* alpha-Al2O3, interstitial Ru atom, charge 0, spin 1, about S6 symmetry, nucleus: Al with 6 O at 1.84 to 1.98 Å, 3.69 Å from the atom with the most spin, mean of 6 alike: HSE (remark: the ground state is unsure) ²⁷Al quadrupolar coupling constant -5.32 MHz, η 0.48, net spin within the atom's Voronoi cell 0.002 electrons, l = 0 projected spin population in the atom's PAW sphere 0.001 electrons, local p-channel spin population (PAW-sphere projection) 0.001 electrons, d-projected spin magnetization within the atom's PAW sphere 0.001 electrons
* wurtzite AlN in No. 186, complex formed by Be at the Al position and Sc at the Al position, charge +1, spin 1, about C1 symmetry, nucleus: Al with 4 N at 1.87 to 1.89 Å, 1.89 Å from the atom with the most spin: DD-PBE0 on HSE06 geometries ²⁷Al quadrupolar coupling constant 4.75 MHz, net spin within the atom's Voronoi cell -0.001 electrons